First-principles data

r2SCAN predicts that MgGe2ZrO5 [P3m1, no. 156] (+0.75% equibiaxial strain in (0001)) has an orientationally averaged effective hole mass (harmonic average) of 4.176 mₑ.

LDA predicts that MnVP2 [P-3m1] has a DOS within ~0.2 eV of EF of 0.826 states/eV per atom, a mean Fermi velocity ⟨vF⟩ of 2.336 10⁵ m/s, a spin polarization near the Fermi level of 6.05 % and a highest spin magnetic moment among all atomic sites of 1.472 μ_B.